We ran DFT (PBEsol) on Li1 Nb1 O6 Sc2 [R3] (biaxially strained by +3% in the (0001) plane) and found that its total energy per atom referenced to zero strain is 19.05 meV per atom and its mean in-plane stress (negative in compression) is 8.643 GPa.
When F2 Mn2 O1 Sr2 Te2 [I4/mmm] (-1% uniaxial strain parallel to [110]) is calculated with CHGNet 0.3.0 (machine-learned potential), the total energy per atom referenced to zero strain is 0.357 meV per atom and the axial stress under uniaxial loading (tensile positive) is -0.512 GPa.